First-principles data

amorphous Al<sub>2</sub>O<sub>3</sub> with 7.2 OH/nm², Mo(CO)6 adsorbed on a full inhibitor layer of 1,2,4-triazole (bound by triazole + OH* → C2H2N3* + H2O; 2.7 per nm²), 1.11 nm² cell by transition-state theory on optB88-vdW//r2SCAN+rVV10 (remark: not checked against measurements; one patch of a glass that a learned potential made; the slab has a lower form; with estimated vibrations) => Arrhenius activation energy of molecular desorption at 250 °C 0.84 eV, log10 of the rate constant for non-dissociative desorption in s⁻¹ at 150 °C 6.4, log10 of the rate constant for non-dissociative desorption in s⁻¹ at 250 °C 8.4, log10 of the rate constant for non-dissociative desorption in s⁻¹ at 350 °C 9.7
amorphous SiO<sub>2</sub> with 4.1 OH/nm², HfCl4 adsorbed on a full inhibitor layer of (dimethylamino)trimethylsilane (bound by SiMe3(NMe2) + H* → SiC3H9* + C2H7N; 2.8 per nm²), 1.45 nm² cell by transition-state theory on optB88-vdW//r2SCAN+rVV10 (remark: not checked against measurements; one patch of a glass that a learned potential made; the slab has a lower form; with estimated vibrations) => Arrhenius activation energy of molecular desorption at 250 °C 0.54 eV, log10 of the rate constant for non-dissociative desorption in s⁻¹ at 150 °C 10.0, log10 of the rate constant for non-dissociative desorption in s⁻¹ at 250 °C 11.3, log10 of the rate constant for non-dissociative desorption in s⁻¹ at 350 °C 12.1
amorphous Si<sub>3</sub>N<sub>4</sub> surface with 4.3 NH<sub>2</sub> nm⁻² and 4.3 NH nm⁻², tricarbonyl(trimethylenemethane)ruthenium adsorbed on a full inhibitor layer of HCOOH (bound by HCOOH + NH2* → CHO2* + NH3; 4.3 per nm²), less one molecule per cell,, 1.16 nm² cell by transition-state theory on ωB97M-V//r2SCAN+rVV10 (remark: not checked against measurements; one patch of a glass that a learned potential made; the slab has a lower form; with estimated vibrations) => Arrhenius activation energy of molecular desorption at 250 °C 0.57 eV, log10 of the rate constant for non-dissociative desorption in s⁻¹ at 150 °C 10.8, log10 of the rate constant for non-dissociative desorption in s⁻¹ at 250 °C 12.1, log10 of the rate constant for non-dissociative desorption in s⁻¹ at 350 °C 12.9
bare (110) face of tungsten, MoCl5 adsorbed on a full inhibitor layer of p-toluidine (bound by toluidine → C7H8N* + ½ H2; 2.0 per nm²), less one molecule per cell,, 1.48 nm² cell by transition-state theory on r2SCAN+rVV10 (remark: not checked against measurements; with estimated vibrations) => Arrhenius activation energy of molecular desorption at 400 °C 7.58 eV, log10 of the pre-exponential factor for molecular desorption in s⁻¹ at 400 °C 18.7, log10 of the rate constant for non-dissociative desorption in s⁻¹ at 250 °C -54.4, log10 of the rate constant for non-dissociative desorption in s⁻¹ at 400 °C -38.1, log10 of the rate constant for non-dissociative desorption in s⁻¹ at 550 °C -27.8
bare (110) face of molybdenum, trichloro(cyclopentadienyl)hafnium adsorbed, 1.12 nm² cell by transition-state theory on rev-vdW-DF2//r2SCAN+rVV10 (remark: this method missed its lab check on desorption; the adsorbed molecule has a nearly broken bond) => Arrhenius activation energy of molecular desorption at 250 °C 2.81 eV, log10 of the rate constant for non-dissociative desorption in s⁻¹ at 150 °C -15.0, log10 of the rate constant for non-dissociative desorption in s⁻¹ at 250 °C -8.6, log10 of the rate constant for non-dissociative desorption in s⁻¹ at 350 °C -4.2, log10 of the rate constant for non-dissociative desorption in s⁻¹ at 450 °C -1.1
bare (0001) face of ruthenium, bis(cyclopentadienyl)ruthenium adsorbed on a full inhibitor layer of (dimethylamino)trimethylsilane (bound by SiMe3(NMe2) → SiC5H14N* + ½ H2; 1.9 per nm²), less one molecule per cell,, 1.57 nm² cell by transition-state theory on optB88-vdW//r2SCAN+rVV10 (remark: not checked against measurements; with estimated vibrations) => Arrhenius activation energy of molecular desorption at 250 °C 0.93 eV, log10 of the rate constant for non-dissociative desorption in s⁻¹ at 150 °C 6.2, log10 of the rate constant for non-dissociative desorption in s⁻¹ at 250 °C 8.4, log10 of the rate constant for non-dissociative desorption in s⁻¹ at 350 °C 9.8
amorphous HfO2 with 6.7 OH per nm², bis(ethylcyclopentadienyl)ruthenium adsorbed on a full inhibitor layer of butylphosphonic acid (bound by BuPO3H2 + OH* → PC4H10O3* + H2O; 3.3 per nm²), less one molecule per cell,, 1.19 nm² cell by transition-state theory on optB88-vdW//r2SCAN+rVV10 (remark: not checked against measurements; one patch of a glass that a learned potential made; with estimated vibrations) => Arrhenius activation energy of molecular desorption at 250 °C 1.54 eV, log10 of the rate constant for non-dissociative desorption in s⁻¹ at 150 °C -0.1, log10 of the rate constant for non-dissociative desorption in s⁻¹ at 250 °C 3.4, log10 of the rate constant for non-dissociative desorption in s⁻¹ at 350 °C 5.8
clean TiN(100) surface, MoO2Br2 adsorbed on a full inhibitor layer of acetylacetone (enol) (bound by Hacac → C5H7O2* + ½ H2; 3.4 per nm²), 1.78 nm² cell by transition-state theory on r2SCAN+rVV10 (remark: not checked against measurements; its electronic state is in doubt; the adsorbed precursor is ionized, so this holds only at about one per cell; with estimated vibrations) => Arrhenius activation energy of molecular desorption at 400 °C 1.02 eV, log10 of the pre-exponential factor for molecular desorption in s⁻¹ at 400 °C 17.0, log10 of the rate constant for non-dissociative desorption in s⁻¹ at 250 °C 7.2, log10 of the rate constant for non-dissociative desorption in s⁻¹ at 400 °C 9.4, log10 of the rate constant for non-dissociative desorption in s⁻¹ at 550 °C 10.7